Relaxed structures from a DFT study of these cases:
- H2 adsorbed on a full inhibitor layer of butyl(dimethylamino)dimethylsilane (bound by SiMe2(nBu)(NMe2) + H* → SiC6H15* + C2H7N; 2.7 per nm²) on amorphous Al2O3 with 7.2 OH per nm²
- the reaction C6H15OSi* + H2 → C6H16OSi + H* at a full inhibitor layer of butyl(dimethylamino)dimethylsilane (bound by SiMe2(nBu)(NMe2) + H* → SiC6H15* + C2H7N; 2.7 per nm²) on amorphous Al2O3 with 7.2 OH per nm²
- the reaction C6H15Si* + H2 → C6H16Si + H* at a full inhibitor layer of butyl(dimethylamino)dimethylsilane (bound by SiMe2(nBu)(NMe2) + H* → SiC6H15* + C2H7N; 2.7 per nm²) on amorphous Al2O3 with 7.2 OH per nm²

They can include metastable forms and reference structures, such as a clean host or a free molecule. Learned potentials proposed many of the starting structures, and made any amorphous part.

A slab (Al36C18H58O61Si3), relaxed in r2SCAN+rVV10 with the first 52 atoms held:
176
Lattice="10.3634 0 0 -0.0736 10.699 0 0 0 32.5" pbc="T T F"
H 0.559 4.656 6
H 9.607 0.713 6.199
H 5.632 10.403 6.731
O 0.467 5.129 6.829
O 9.748 10.666 6.761
H 9.216 6.821 7.071
O 5.081 10.394 7.52
H 5.85 3.325 7.611
H 1.074 0.032 7.696
O 8.667 6.339 7.703
O 9.895 2.857 7.856
O 7.309 9.059 7.923
O 7.394 1.112 8.008
O 5.21 2.731 8.013
O 2.407 3.369 8.13
Al 9.449 4.684 8.081
Al 1.776 5.05 8.104
O 2.843 6.349 8.106
Al 8.641 10.293 8.097
O 1.708 0.529 8.281
Al 1.059 2.227 8.485
Al 5.694 1.061 8.626
O 7.882 4.029 8.639
O 9.609 8.793 8.656
Al 8.473 2.212 8.85
Al 5.698 9.097 8.78
Al 8.071 7.672 8.858
O 3.776 9.044 9.201
Al 3.864 3.176 9.336
O 0.419 4.942 9.326
O 9.387 0.712 9.424
Al 3.141 7.388 9.432
O 4.031 1.361 9.509
O 6.329 7.542 9.528
Al 2.936 10.63 9.5
O 5.972 10.427 9.972
Al 6.879 4.149 10.114
O 0.801 2.328 10.245
O 5.134 4.168 10.174
Al 10.305 8.272 10.16
O 1.593 7.613 10.329
O 9.011 7.104 10.36
O 7.605 2.534 10.503
O 2.728 4.054 10.619
Al 0.226 0.58 10.739
O 4.096 6.629 10.674
Al 0.954 4.024 10.781
O 1.936 10.629 10.955
O 7.274 5.504 11.122
Al 5.875 6.843 11.183
O 9.971 9.604 11.252
Al 4.009 4.947 11.604
Al 5.888 10.116 11.637
Al 8.89 5.931 11.698
O 10.055 4.547 11.954
Al 8.013 1.815 12.09
Al 1.993 7.274 12.089
O 9.741 1.321 12.221
O 6.379 8.449 12.187
O 4.39 10.529 12.49
O 6.882 0.549 12.583
O 2.474 5.652 12.569
O 5.236 5.97 12.615
O 0.274 7.437 12.676
Al 2.555 10.396 12.692
O 4.512 3.569 12.762
Al 10.094 9.135 12.9
O 2.738 8.536 13.075
O 7.621 3.119 13.178
O 2.301 1.437 13.291
O 8.618 5.938 13.506
O 0.883 10.225 13.543
Al 0.398 1.202 13.728
Al 3.481 2.592 13.814
Al 6.004 3.339 13.778
Al 9.681 4.37 13.811
Al 7.07 8.514 13.866
Al 5.358 0.245 14.021
O 8.819 8.634 13.974
Al 2.269 5.363 14.317
Al 5.129 6.148 14.317
O 0.291 2.913 14.357
O 5.058 1.914 14.491
O 0.547 5.515 14.537
Al 9.966 7.048 14.459
H 1.236 3.252 14.674
O 2.619 3.74 14.788
O 6.496 7.148 14.786
O 6.606 9.986 14.791
O 6.042 4.722 14.906
O 3.499 6.576 14.866
O 3.853 10.015 14.887
O 9.399 0.911 14.951
Al 2.841 8.334 14.956
Al 7.635 5.635 15.082
O 0.989 8.034 15.201
O 8.644 4.147 15.327
Al 8.028 10.649 15.678
H 1.985 0.802 15.838
Al 9.135 2.516 15.844
H 3.78 10.253 15.823
O 8.853 6.747 15.938
H 0.906 8.169 16.155
H 1.591 1.253 16.286
O 7.556 1.586 16.305
H 8.549 7.581 16.346
O 2.95 8.504 16.717
H 6.845 1.86 16.889
H 4.939 2.868 16.943
O 8.466 9.487 16.88
H 3.849 5.117 17.126
H 6.076 8.342 17.091
O 10.082 2.569 17.273
H 2.486 3.035 17.339
H 1.271 5.227 17.419
H 4.882 0.265 17.559
H 6.042 4.057 17.659
H 5.384 6.829 17.699
C 5.11 3.508 17.815
H 1.01 9.718 17.777
H 8.494 5.217 17.933
C 5.494 7.899 17.902
C 3.935 4.458 17.997
H 0.435 0.637 18.058
Si 3.821 8.718 18.071
H 3.236 0.433 18.187
C 2.624 3.711 18.189
C 1.389 4.61 18.321
C 4.094 10.571 18.295
Si 8.998 9.625 18.442
C 0.362 10.312 18.427
Si 10.227 3.553 18.57
H 5.231 2.868 18.695
H 7.803 3.794 18.743
C 8.634 4.508 18.751
H 9.827 7.333 18.807
H 6.077 7.999 18.82
H 4.117 5.106 18.861
H 7.909 1.059 18.963
H 2.717 3.075 19.078
H 1.514 5.307 19.158
H 8.126 7.414 19.201
H 4.582 0.119 19.276
C 9.069 7.959 19.299
H 1.825 8.088 19.327
H 6.795 10.366 19.291
C 7.89 0.045 19.368
H 0.807 10.309 19.425
C 2.895 7.999 19.542
H 3.093 6.922 19.553
H 8.576 5.06 19.688
H 0.994 1.951 20.136
C 0.114 2.595 20.16
H 8.14 0.112 20.429
H 9.616 1.973 20.404
H 5.166 6.56 20.518
H 5.288 9.056 20.715
C 9.423 8.12 20.786
C 3.183 8.598 20.924
H -0.042 8.742 20.893
H 2.891 9.655 20.929
H 0.248 3.309 20.979
H 0.09 6.249 21.023
H 8.62 8.668 21.294
C 4.636 8.487 21.389
H 8.758 6.194 21.473
C 9.661 6.812 21.531
C 5.143 7.053 21.492
H 2.547 8.107 21.671
H 6.156 7.021 21.898
H 4.501 6.459 22.148
H 4.727 8.971 22.367
C 10.03 7.034 22.991
H 0.573 7.639 23.078
H 10.207 6.09 23.511
H 9.232 7.561 23.519

A slab (Al36C18H56O61Si3), relaxed in r2SCAN+rVV10 with the first 52 atoms held:
174
Lattice="10.3634 0 0 -0.0736 10.699 0 0 0 32.5" pbc="T T F"
H 0.559 4.656 6
H 9.607 0.713 6.199
H 5.632 10.403 6.731
O 0.467 5.129 6.829
O 9.748 10.666 6.761
H 9.216 6.821 7.071
O 5.081 10.394 7.52
H 5.85 3.325 7.611
H 1.074 0.032 7.696
O 8.667 6.339 7.703
O 9.895 2.857 7.856
O 7.309 9.059 7.923
O 7.394 1.112 8.008
O 5.21 2.731 8.013
O 2.407 3.369 8.13
Al 9.449 4.684 8.081
Al 1.776 5.05 8.104
O 2.843 6.349 8.106
Al 8.641 10.293 8.097
O 1.708 0.529 8.281
Al 1.059 2.227 8.485
Al 5.694 1.061 8.626
O 7.882 4.029 8.639
O 9.609 8.793 8.656
Al 8.473 2.212 8.85
Al 5.698 9.097 8.78
Al 8.071 7.672 8.858
O 3.776 9.044 9.201
Al 3.864 3.176 9.336
O 0.419 4.942 9.326
O 9.387 0.712 9.424
Al 3.141 7.388 9.432
O 4.031 1.361 9.509
O 6.329 7.542 9.528
Al 2.936 10.63 9.5
O 5.972 10.427 9.972
Al 6.879 4.149 10.114
O 0.801 2.328 10.245
O 5.134 4.168 10.174
Al 10.305 8.272 10.16
O 1.593 7.613 10.329
O 9.011 7.104 10.36
O 7.605 2.534 10.503
O 2.728 4.054 10.619
Al 0.226 0.58 10.739
O 4.096 6.629 10.674
Al 0.954 4.024 10.781
O 1.936 10.629 10.955
O 7.274 5.504 11.122
Al 5.875 6.843 11.183
O 9.971 9.604 11.252
Al 4.009 4.947 11.604
Al 5.89 10.122 11.639
Al 8.891 5.93 11.7
O 10.056 4.543 11.957
Al 8.015 1.819 12.089
Al 1.989 7.269 12.087
O 9.743 1.326 12.217
O 6.378 8.45 12.18
O 4.388 10.528 12.491
O 6.886 0.557 12.576
O 2.472 5.649 12.569
O 5.234 5.967 12.614
O 0.267 7.43 12.672
Al 2.554 10.391 12.698
O 4.515 3.567 12.764
Al 10.09 9.13 12.899
O 2.736 8.529 13.073
O 7.631 3.122 13.183
O 2.297 1.431 13.317
O 8.617 5.932 13.511
O 0.882 10.22 13.535
Al 0.396 1.197 13.72
Al 3.482 2.593 13.816
Al 6.009 3.331 13.785
Al 9.676 4.364 13.816
Al 7.065 8.51 13.856
Al 5.334 0.24 14.031
O 8.814 8.635 13.976
Al 2.266 5.362 14.317
Al 5.128 6.143 14.316
O 0.288 2.905 14.371
O 5.052 1.912 14.494
O 0.545 5.513 14.539
Al 9.96 7.044 14.461
H 1.237 3.248 14.68
O 2.613 3.738 14.787
O 6.5 7.14 14.77
O 6.588 9.98 14.773
O 9.415 0.889 14.945
O 6.041 4.716 14.911
O 3.497 6.573 14.868
O 3.818 10.031 14.884
Al 2.829 8.332 14.952
Al 7.635 5.628 15.089
O 0.978 8.039 15.193
O 8.655 4.146 15.345
Al 8.01 10.656 15.653
Al 9.156 2.503 15.844
H 3.71 10.269 15.816
O 8.846 6.752 15.943
H 0.882 8.219 16.139
O 7.555 1.598 16.247
H 8.529 7.583 16.345
O 2.936 8.522 16.708
H 6.914 1.852 16.916
O 8.359 9.52 16.904
H 5.262 2.623 17.012
H 4.118 4.811 17.016
H 6.136 8.146 17.131
O 10.072 2.495 17.294
H 2.771 2.751 17.284
H 1.584 4.971 17.296
H 5.204 6.644 17.261
H 5.031 0.078 17.677
H 6.328 3.874 17.693
H 0.623 0.176 17.846
C 5.437 7.589 17.758
C 5.405 3.308 17.855
C 4.194 4.219 17.934
H 8.925 5.305 17.982
Si 3.86 8.55 18.044
C 2.897 3.452 18.119
H 0.844 9.143 18.096
C 1.68 4.369 18.21
H 3.426 0.253 18.406
C 4.266 10.349 18.412
Si 8.828 9.738 18.476
C 0.304 10.014 18.475
Si 0.09 3.455 18.553
H 5.944 7.345 18.692
H 8.323 1.45 18.839
H 5.518 2.717 18.769
H 4.312 4.933 18.757
C 9.081 4.678 18.864
H 8.344 7.334 18.947
H 2.974 2.842 19.027
H 1.831 5.082 19.031
H 6.918 0.387 19.054
H 8.139 4.175 19.106
H 2.318 7.013 19.149
C 7.99 0.49 19.231
H 4.73 10.473 19.394
C 2.944 7.834 19.516
C 8.359 8.261 19.527
H 0.683 10.213 19.48
H 9.33 5.333 19.702
H 7.322 8.428 19.844
H 2.248 8.587 19.9
H 1.138 1.705 19.998
C 0.393 2.491 20.131
H 8.136 0.498 20.315
H 4.517 6.569 20.308
H 9.854 2.034 20.536
H 10.189 7.627 20.493
C 3.824 7.338 20.665
C 9.228 8.072 20.778
H 0.779 3.183 20.887
H 4.458 8.157 21.034
H 9.478 9.042 21.229
H 8.209 6.276 21.382
H 2.403 5.943 21.463
C 3.024 6.768 21.832
C 8.554 7.209 21.841
H 2.327 7.531 22.197
H 7.65 7.723 22.186
H 4.594 5.503 22.631
H -0.033 6.319 22.708
C 3.907 6.281 22.973
C 9.46 6.899 23.024
H 4.512 7.099 23.374
H 9.83 7.817 23.488
H 3.317 5.869 23.794
H 8.938 6.325 23.791

A slab (Al36C12H42O61Si2), relaxed in r2SCAN+rVV10 with the first 52 atoms held:
153
Lattice="10.3634 0 0 -0.0736 10.699 0 0 0 32.5" pbc="T T F"
H 0.559 4.656 6
H 9.607 0.713 6.199
H 5.632 10.403 6.731
O 0.467 5.129 6.829
O 9.748 10.666 6.761
H 9.216 6.821 7.071
O 5.081 10.394 7.52
H 5.85 3.325 7.611
H 1.074 0.032 7.696
O 8.667 6.339 7.703
O 9.895 2.857 7.856
O 7.309 9.059 7.923
O 7.394 1.112 8.008
O 5.21 2.731 8.013
O 2.407 3.369 8.13
Al 9.449 4.684 8.081
Al 1.776 5.05 8.104
O 2.843 6.349 8.106
Al 8.641 10.293 8.097
O 1.708 0.529 8.281
Al 1.059 2.227 8.485
Al 5.694 1.061 8.626
O 7.882 4.029 8.639
O 9.609 8.793 8.656
Al 8.473 2.212 8.85
Al 5.698 9.097 8.78
Al 8.071 7.672 8.858
O 3.776 9.044 9.201
Al 3.864 3.176 9.336
O 0.419 4.942 9.326
O 9.387 0.712 9.424
Al 3.141 7.388 9.432
O 4.031 1.361 9.509
O 6.329 7.542 9.528
Al 2.936 10.63 9.5
O 5.972 10.427 9.972
Al 6.879 4.149 10.114
O 0.801 2.328 10.245
O 5.134 4.168 10.174
Al 10.305 8.272 10.16
O 1.593 7.613 10.329
O 9.011 7.104 10.36
O 7.605 2.534 10.503
O 2.728 4.054 10.619
Al 0.226 0.58 10.739
O 4.096 6.629 10.674
Al 0.954 4.024 10.781
O 1.936 10.629 10.955
O 7.274 5.504 11.122
Al 5.875 6.843 11.183
O 9.971 9.604 11.252
Al 4.009 4.947 11.604
Al 5.888 10.124 11.645
Al 8.89 5.932 11.698
O 10.054 4.546 11.952
Al 8.018 1.814 12.087
Al 1.992 7.271 12.085
O 9.747 1.326 12.218
O 6.373 8.449 12.193
O 4.39 10.536 12.511
O 6.899 0.547 12.577
O 2.47 5.647 12.561
O 5.236 5.969 12.615
O 0.273 7.431 12.671
Al 2.552 10.394 12.691
O 4.513 3.564 12.765
Al 10.092 9.129 12.898
O 2.74 8.534 13.068
O 7.633 3.121 13.175
O 2.305 1.426 13.324
O 8.614 5.937 13.504
O 0.88 10.223 13.536
Al 0.402 1.203 13.722
Al 3.492 2.586 13.827
Al 6.013 3.33 13.776
Al 9.674 4.366 13.807
Al 7.064 8.51 13.874
O 8.817 8.628 13.971
Al 5.338 0.229 14.06
Al 2.265 5.349 14.304
Al 5.13 6.14 14.317
O 0.295 2.915 14.354
O 5.069 1.912 14.499
O 0.547 5.516 14.53
Al 9.966 7.046 14.46
H 1.24 3.251 14.674
O 2.619 3.733 14.792
O 6.488 7.146 14.802
O 6.618 9.99 14.795
O 6.046 4.716 14.9
O 3.491 6.557 14.855
Al 2.857 8.324 14.941
O 3.872 9.995 14.925
O 9.425 0.913 14.959
Al 7.637 5.631 15.081
O 0.992 8.046 15.194
O 8.647 4.146 15.328
Al 8.049 10.645 15.67
Al 9.155 2.52 15.852
O 8.853 6.744 15.935
H 3.898 10.052 15.897
H 0.829 8.365 16.091
O 7.58 1.577 16.312
H 8.556 7.584 16.337
O 3.091 8.536 16.694
O 8.529 9.474 16.848
H 6.89 1.837 16.925
H 3.81 5.277 17.024
H 5.006 3.097 17.063
O 10.089 2.605 17.284
H 1.183 5.267 17.269
H 3.097 7.764 17.26
H 2.534 3.158 17.413
H 0.649 0.55 17.705
H 6.036 4.367 17.739
H 1.249 9.606 17.796
C 5.116 3.802 17.894
C 3.898 4.713 17.959
H 8.42 5.206 17.951
C 2.621 3.921 18.195
C 1.335 4.753 18.229
C 0.546 10.308 18.257
Si 9.175 9.638 18.365
Si 10.236 3.62 18.551
H 9.71 7.226 18.562
H 5.222 3.232 18.823
H 7.809 3.76 18.778
C 8.606 4.511 18.771
H 4.026 5.451 18.761
H 8.173 1.093 18.978
H 1.409 5.534 18.998
H 2.73 3.379 19.142
C 9.253 7.974 19.221
H 7.008 10.42 19.248
C 8.115 0.065 19.341
H 0.929 10.508 19.261
H 8.237 7.614 19.424
H 8.537 5.066 19.707
H 1.068 2.006 20.04
C 0.226 2.693 20.139
H 0.739 8.271 20.296
H 8.362 0.079 20.405
H 9.726 2.116 20.473
C 10.053 8.058 20.529
H -0.016 5.948 20.814
H 0.471 3.407 20.931
H 9.706 8.908 21.131
C 9.99 6.804 21.395
H 8.944 6.59 21.643
H 1.501 7.106 22.441
C 0.447 6.935 22.671
H 0.383 6.036 23.286
H 0.1 7.777 23.274

A molecule (C6H16Si), relaxed in r2SCAN+rVV10:
23
C6H16Si
Si 0.395 -1.297 -1.229
C 1.322 -2.311 0.042
H 0.628 -2.807 0.725
H 1.926 -3.084 -0.437
H 1.993 -1.692 0.64
C -0.677 -2.409 -2.285
H -1.222 -1.837 -3.038
H -1.412 -2.937 -1.673
H -0.079 -3.159 -2.806
C 0.055 3.032 1.994
C -0.742 2.067 1.128
C 0.129 0.99 0.489
C -0.655 0.013 -0.389
H 0.821 3.544 1.407
H 0.561 2.503 2.805
H -0.584 3.794 2.443
H -1.262 2.619 0.338
H -1.523 1.586 1.727
H 0.649 0.44 1.282
H 0.913 1.473 -0.105
H -1.424 -0.489 0.212
H -1.2 0.568 -1.163
H 1.389 -0.608 -2.105
